Q: What does SCAN+rVV10 give for FeRhPd2 (P4/mmm) (spins parallel)?
A: The magnetic moment is 1.23 μB/atom.

Task: estimate the vdW-DF-C09 result for eta-Cu2In (P63/mmc).
Answer: DOS near E_F (about ±0.2 eV) 0.175 states/eV per atom

Task: estimate the r²SCAN+rVV10+SOC result for Sr₂In₆Pb intermetallic (No. 164).
Answer: ΔE_f -0.39 eV/atom

Q: What does HSE06 give for lanthanum zirconium selenide (La₂Zr₂Se₇) (No. 227)?
A: The average volume per atom is 28.3 Å³ per atom.

Q: What does r²SCAN+D3(BJ) give for C10H8N2S2 (P21/c) (at 6 GPa) (remark: doubtful)?
A: The electron band mass is 0.91 m0.

Task: estimate the r2SCAN result for iron nickel fluoride (FeNiF₆) (No. 148) (remark: doubtful: the cells may be in different spin or electronic states, so their differences needn't come from the stated change).
Answer: magnetic moment 0.75 μB/atom

Task: estimate the HSE06 result for Mn2InTaO6 (R3).
Answer: calculated E_g (direct) 3.774 eV

Task: estimate the PET-OMat-S (machine-learned potential) result for CoIr₂In₃ intermetallic (No. 164) (remark: without LO-TO splitting).
Answer: highest phonon wavenumber at q = 0 (without LO–TO splitting) 178 1/cm

Task: estimate the rMS-RPBEl result for Ti₅Co₆Cu intermetallic (No. 71) (+3% uniaxial strain along [001]).
Answer: calculated band gap 0.00 eV

Task: estimate the PBEsol+DMFT result for Ta₂MoOs intermetallic (No. 225).
Answer: long-time d-shell moment in the paramagnet (maximum over sites) 0.000 μ_B, maximum short-time (τ = 0) d-shell moment 1.657 μ_B and quasiparticle mass renormalisation 1.027

Q: What does r²SCANh give for Al₃Ga₃As₂Sb₄ (No. 156)?
A: The calculated band gap is 0.00 eV.

Q: What does HSE06 give for ScAu₆Zn intermetallic (No. 12) (C2/m order) (remark: doubtful: it includes the strain energy of another functional's geometry)?
A: The ΔE_f is -0.31 eV/atom.

Q: What does rVV10 give for SrPbPBr (Pmm2)?
A: The strong-absorption onset (α = 10 μm⁻¹) is 1.493 eV, the reflectance R at λ = 589 nm is 27.39 %, the refractive index at a wavelength of 589 nm is 2.984, the Im(ñ) at 589 nm is 0.752, the refractive index at a wavelength of 193 nm is 1.273 and the Im(ñ) at 193 nm is 1.087.

Q: What does RS-DDH give for Cd₂Si₂PAs₃ (No. 1)?
A: The calculated band gap is 1.42 eV.

Q: What does LDA give for Ge3Si3N8 (R3) (remark: doubtful)?
A: The hole effective mass m_h* harmonically averaged over directions is 1.392 m0.

Task: estimate the r2SCAN result for yttrium indium gallium nitride (Y₂InGa₂N₅) (No. 107).
Answer: average volume per atom 12.5 Å³ per atom